Simulation summary

Ta8Ru3Cd (P4/mmm)
functional: MACE-MPA-0 (machine-learned potential)
lowest optical phonon at the zone centre (negative if imaginary): 37.34 cm⁻¹

Fe2PtCu8 (#12)
functional: PET-OMat-S (machine-learned potential)
volume: 12 Å³/atom